First-principles data

Calculations on Bi$_{2}$O$_{2}$Se [I4/mmm, No. 139] (ε_[100] = +0.75%, uniaxial) with OFR2 yield a calculated band gap of 0.5 eV.

With HSEsol+SOC, we obtain for Al$_{2}$Cu$_{2}$PtRu [Fmm2, No. 42] a calculated band gap of 0.0 eV.

With r²SCAN+rVV10, we obtain for Se$_{4}$SnV [C2/m, No. 12] a calculated band gap of 0.0 eV.

With HISS, we obtain for Pd4Ag3Sn2 [C2/m] (on the lattice of Pd4Cu3Sn2) a calculated band gap of 0.0 eV.

With DFT (PBEsol), we obtain for C$_{3}$Nb$_{2}$Ta [Immm, No. 71] (P = 3 GPa) a calculated band gap of 0.0 eV.

With DD-r²SCANH, we obtain for AsGaIn$_{5}$P$_{5}$ [Pmm2, No. 25] a calculated band gap of 1.4 eV.

Calculations on MgS$_{3}$Si [C2/c, No. 15] with hybrid DFT (HSE06) yield a calculated band gap of 3.1 eV.

With B3LYP, we obtain for BaHfAsPO8 [Cm] (+0.8% biaxial strain in the (100) plane) a calculated band gap of 6.7 eV.

With HSEsol, we obtain for S$_{3}$SrY$_{2}$ [P$\bar{3}$m1, No. 164] (P$\bar{3}$m1 configuration 1 prior to optimization) a calculated band gap of 0.0 eV.

Calculations on Nb$_{12}$Ta$_{2}$Ti [I4/m, No. 87] with HSEsol yield a calculated band gap of 0.0 eV.

Calculations on FeMgSc$_{2}$ [P4/mmm, No. 123] (biaxial ε$_{∥}$ = -1%, (001) plane) with hybrid DFT (HSE06) yield a calculated band gap of 0.0 eV.

Calculations on C$_{5}$MoNbSi$_{3}$ [P3m1, No. 156] with DFT (r2SCAN) yield a calculated band gap of 0.0 eV.

With DFT (LDA), we obtain for Te$_{4}$Ti$_{3}$ [R$\bar{3}$, No. 148] (biaxial ε$_{∥}$ = +1%, (0001) plane) a calculated band gap of 0.0 eV.

Calculations on C$_{3}$H$_{20}$N$_{4}$S$_{10}$ [Fmm2, No. 42] with HSE06+D3(BJ) yield a calculated band gap of 2.4 eV.

With HSE03, we obtain for Y₄SnAsS₂ [No. 10] (at the lattice parameters of Y₄SnSbS₂) a calculated band gap of 0.0 eV.

With hybrid DFT (HSE06), we obtain for CrIr$_{6}$Zr [P4/mmm, No. 123] a calculated band gap of 0.0 eV.

With DFT (PBEsol), we obtain for AgInMgSSe$_{2}$ [P1, No. 1] (P1 configuration, 56% heteroatomic pairs) a calculated band gap of 0.4 eV.

With PBE0, we obtain for tetragonal HfO$_{3}$Sr a calculated band gap of 6.6 eV. As measured, HfO3Sr (cubic perovskite, Pm-3m) has a band gap of 6.1 eV.

With DFT (r2SCAN), we obtain for Cd$_{3}$Fe$_{2}$Y$_{4}$ [P2/m, No. 10] (spin polarization neglected) a calculated band gap of 0.0 eV.

Calculations on Bi$_{2}$Pb$_{7}$ [P$\bar{3}$1m, No. 162] (biaxial ε$_{∥}$ = -0.8%, (0001) plane) with DFT (r2SCAN) yield a calculated band gap of 0.0 eV.

With rev-vdW-DF2, we obtain for SrBi2O4 [C2/m] (at 2 GPa) a calculated band gap of 2.4 eV.

With DFT (PBEsol), we obtain for CoScTa [P4/nbm, No. 125] a calculated band gap of 0.0 eV.

Calculations on MoSe$_{8}$Ti$_{2}$W [Cm, No. 8] with rVV10 yield a calculated band gap of 0.0 eV.

Calculations on FeIr$_{3}$ [Cmcm, No. 63] (biaxial ε$_{∥}$ = +2%, (001) plane) with DFT (PBEsol) yield a calculated band gap of 0.0 eV.